Simulation summary

| compound | symmetry | case | functional | strain normal to the (110) plane [%] |
|---|---|---|---|---|
| CN₂Nb₂Zr | #139 | (110) biaxial strain, ε = +3% | PBEsol | -1.166 |
| stannite-type silver zinc tin sulfide | - | (110) biaxial strain, ε = -1.5% | PBEsol | 1.591 |